compound & case & method & remark & result \\
\hline
amorphous indium gallium zinc oxide with an atomic ratio of In:Ga:Zn = 1:4:1 & Ga atom (bonded to 4 O; 2.73 Å from the defect) at interstitial H (charge +1; as a hydroxyl; nearest metals Ga at 2.3 Å, Ga at 2.4 Å, Ga at 2.7 Å, Ga at 3.0 Å and Ga at 3.0 Å) & HSE06 on r2SCAN geometries & such values missed their lab check; a learned potential made the glass & ⁷¹Ga quadrupole coupling C_Q (eQV_zz/h) 22.4 MHz \\
Ga$_2$O$_3$ in the amorphous phase & Ga atom (bonded to 5 O at 1.85 to 2.10 Å) (the lower in coupling of 2 such), defect-free, quenched sample 7 & r2SCAN & such values missed their lab check; a learned potential made the glass & ⁷¹Ga quadrupole coupling C_Q (eQV_zz/h) -16.1 MHz; η$_Q$ 0.49 \\